Calculations on $\mathrm{I_{i}}$ migration in TiSi in No. 62 (at rest I takes a site of Si and pushes that atom out, in the fastest direction, along [100]) with r2SCAN+rVV10 + harmonic transition-state theory on rescaled r2SCAN geometries and vibrations (remark: not checked against measurements; the lowest interstitial has a host atom off its site, which may take a high barrier to reach; in the undisturbed crystal it would dissolve less, bind to vacancies much more strongly and perhaps move faster; the small cell strains the interstitial, raising its energy; the small cell strains the saddle, raising its energy; one saddle of the network is mostly a move of host atoms, with an assumed prefactor; most of the impurity would be trapped at vacancies, so a measured diffusivity would be lower) yield a log10 of the diffusion coefficient in m²/s at 100 °C of -35.1, a log10 of the diffusion coefficient in m²/s at 400 °C of -22.3, a log10 of the diffusion coefficient in m²/s at 800 °C of -16.5, a diffusion activation energy Q (from the slope of the Arrhenius plot at 400 °C) of 2.10 eV and a log10 D$_0$ (D$_0$ in m²/s, T = 400 °C) of -6.6.

Calculations on $\mathrm{La_{B}}$ in cubic BN (charge +2, no free-carrier scattering, 1e20 defects/cm³) with PBEsol (partly with r2SCAN force constants) + T-matrix and Boltzmann transport (remark: the same calculation in r2SCAN missed its lab check on dopants that give free carriers; the defect's scattering is probably a little low; from a small supercell, whose images affect the defect strongly) yield a lattice thermal conductivity κ$_L$ at 300 K including only the force-constant perturbation of the defect of 396 W/m-K.